Simulation summary

With PBEsol, we obtain for Zr2Pt2GaBi [I-42d] a frequency of the lowest Γ-point optical mode (negative values denote imaginary frequencies) of 81.93 cm-1.

Calculations on ZrTiNi2Ge2 [R3m] with PBEsol yield a frequency of the lowest Γ-point optical mode (negative values denote imaginary frequencies) of 133.3 cm-1.

With PBEsol, we obtain for HfZrCoSi2 [C2/m] a frequency of the lowest Γ-point optical mode (negative values denote imaginary frequencies) of 99.66 cm-1.

With r2SCAN, we obtain for FeCo2Pt5Ni2 [P4/mmm] a frequency of the lowest Γ-point optical mode (negative values denote imaginary frequencies) of 45.71 cm-1.